Simulation summary

Task: estimate the r2SCAN+rVV10 result for the reaction C2H5* → H* + C2H4(g) (β-hydride elimination; the group's β H atom goes to a surface Sb atom that is bonded to its site) at two bonded surface atoms (Al-C2H5 and bare Sb) on otherwise clean (110)-oriented AlSb surface (surface cell area 1.61 nm²).
Answer: length of the new H-Sb bond in the product 1.70 Å